First-principles data

| compound | space group | case | theory | remark | result |
|---|---|---|---|---|---|
| Ti3SrBa2O9 | #25 | +0.5% uniaxial strain parallel to [100] | SevenNet-l3i5+D3(BJ) (machine-learned potential) | - | average volume per atom 12.7 Å3/atom |
| Mg10TlIn | C2 | -2.4% biaxial strain in the (001) plane | r²SCAN | doubtful | strain energy 6.272 meV/atom |
| TiSnSr2O6 | #99 | - | SevenNet-l3i5 (machine-learned potential) | - | enthalpy of formation -2.66 eV per atom |
| Sn2ZrBa3O9 | #123 | under 2 GPa | rigid-ion Morse (force field) | - | average volume per atom 14.1 Å3/atom |